Computed values

Compound  System  Method  Remark  Result
otherwise H-covered diamond(110)  reaction PH2* → PH* + H* (decomposition of an adsorbed fragment; the group's H moves to a surface C atom that is bonded to its site) at two bonded surface atoms (C-PH2 and bare C), simulation cell of area 1.07 nm²  r²SCAN+rVV10  -  zero-point energy correction to the activation energy -0.08 eV; zero-point correction to the reaction energy 0.09 eV
CdI2-type HfS<sub>2</sub>  Ag-on-Hf substitution  r²SCAN+rVV10 with HSE06 band edges  less sure for a partly filled d or f shell  charge-state transition level (+1/0) referenced to the VBM 0.14 eV; charge-state transition level (+1/0) under the CBM 1.72 eV; charge-state transition level (0/-1) referenced to the VBM 0.45 eV; charge-state transition level (0/-1) under the CBM 1.40 eV